Computed values

Crystal & Symmetry & Method & Result \\
\hline
HfTcPtAl & F-43m & DFT (r2SCAN) & nearest-neighbour bond length d(Hf–Pt) 2.74 Å; nearest-neighbour bond length d(Hf–Tc) 2.74 Å; nearest-neighbour bond length d(Tc–Al) 2.74 Å \\
C$_{32}$H$_{22}$CuN$_{8}$O$_{4}$S$_{4}$ & P1 & r2SCAN+rVV10 & average copper spin moment with its induced spin polarisation included 1 μ_B \\
SrAgAu2Zn & I-4m2 & DFT (r2SCAN) & total DOS at the Fermi energy calculated with SOC 0.38 per eV per atom \\
Fe3Co2Ga3 & R3m & DFT (r2SCAN) & average Bader charge of Fe 0.12 e; average Bader charge of Co -0.30 e; average Bader charge of Ga 0.08 e \\
PtFeNa$_{4}$O$_{6}$ & C2 & r2SCAN+U & magnetic moment at the Fe site 3.92 μ_B; magnetic moment at the Pt site -0.25 μ_B \\
AgCa$_{3}$ & Cmcm & DFT (r2SCAN) & bulk modulus K 24 GPa \\
AlVFe$_{2}$ & P4/mmm & hybrid DFT (HSE06) & calculated E$_{gap}$ 0.00 eV \\
CrLi$_{5}$Br$_{8}$ & Cmmm & hybrid DFT (HSE06) & max abs(m) in Cr atomic spheres 2.95 μ_B \\